First-principles data

rev-vdW-DF2 gives the (100) facet of Ga3PtSr [Cmcm] (thickness t = 12.6 Å) a work function of 4.09 eV.
SG4 predicts that Pb substituting for In (12-fold site) in LaAuIn5 [P4/mmm] (1 in 20) has a density of states within about 0.4 eV of the Fermi level of 0.465 states/eV per atom.